Task: estimate the r2SCAN+rVV10 result for a top Ni atom (originally bonded to 5 Cl) carrying 2 CH3 (the surface has 2 Cl fewer) on (10-14)-oriented NiCl2 surface (periodic surface cell, 1.44 nm² in area) (remark: includes a rearrangement of the surface).
Answer: Bader charge of the Ni atom 0.66 e, total Bader charge of the ligands -0.41 e, outward displacement of the Ni atom 0.17 Å, length of the Ni atom's shortest bond to the surface 2.29 Å and number of the Ni atom's remaining bonds to the surface 2